* tetragonal Sc3CoCu2 [No. 123], scandium-site titanium (14-fold site), 1 in every 12 substituted: r2SCAN (remark: doubtful) net spin magnetic moment per cell 1.935 μB, highest spin moment of any atom 1.198 μB
* trigonal Sc4InAlN6 [No. 156], indium-site mercury, 1 in every 4 substituted: HSE06 (remark: doubtful) net spin magnetic moment per cell 0.000 μB, highest spin moment of any atom 0.002 μB
* PtN2 [Pa-3], Mn substituting for Pt, 12.5% Mn: r²SCAN+SOC net spin magnetic moment per cell 3 μB, highest spin moment of any atom 3.196 μB, maximum absolute local orbital moment 0.005 μB
* tetragonal NbRuCoAl [No. 99], neutral aluminum vacancy (site 2 of 3), 48 atoms per supercell: PBEsol (remark: not the ground state; doubtful) net spin magnetic moment per cell 6.77 μB
* NdH3O3 [P63/m], neutral Nd vacancy, 28-atom cell: HSE06 net spin magnetic moment per cell 6 μB, highest spin moment of any atom 2.234 μB
* Ba6Ni5O15 [R32], As substituting for Ni (site 2 of 3), 1 in 5: SCAN+rVV10 net spin magnetic moment per cell 3 μB, highest spin moment of any atom 1.624 μB
* L12 VPd3, vanadium-site molybdenum, 25% Mo doping: HSE06 net spin magnetic moment per cell 5.635 μB, highest spin moment of any atom 1.956 μB
* monoclinic Ti10FeSb5 [No. 5], neutral antimony vacancy (next to 2 Fe and 8 Ti), 32 atoms per supercell: r²SCAN+rVV10 (remark: doubtful) net spin magnetic moment per cell 0.890 μB
* Zr3Ge2SiN8 [Imm2], neutral N vacancy (next to 1 Ge and 3 Zr), 28-atom cell: HISS (remark: doubtful) net spin magnetic moment per cell 0.500 μB, highest spin moment of any atom 0.046 μB
* delafossite CuGaO2 [R-3m], Zr substituting for Cu, 25% Zr: HSE06 net spin magnetic moment per cell 1.074 μB
* triclinic YMnGeO5 [No. 2], germanium-site indium, 1 in every 4 substituted: PBEsol net spin magnetic moment per cell 1 μB, highest spin moment of any atom 3.154 μB
* tetragonal HfSiO4 [No. 141], silicon-site tungsten, 1 in every 8 substituted: r²SCAN+rVV10 net spin magnetic moment per cell 2 μB, highest spin moment of any atom 0.826 μB
* cubic AcOH [No. 216], oxygen-site nitrogen, 1 in every 8 substituted: LAK net spin magnetic moment per cell 1 μB, highest spin moment of any atom 0.560 μB
* hexagonal RaThN2 [No. 194], neutral radium vacancy, 32 atoms per supercell: PBEsol (remark: doubtful: the moment doesn't fit the electron count, so bands are partly filled on this k-mesh) net spin magnetic moment per cell 1.252 μB, highest spin moment of any atom 0.095 μB
* orthorhombic NbIr [No. 51], niobium-site iron (site 2 of 2), 1 in every 12 substituted: r2SCAN (remark: doubtful) net spin magnetic moment per cell 2.088 μB
* monoclinic In6Ga2As5Sb3 [No. 8], neutral antimony vacancy (site 1 of 3), 32 atoms per supercell: SOGGA11 (remark: doubtful) net spin magnetic moment per cell 0.018 μB, highest spin moment of any atom 0.003 μB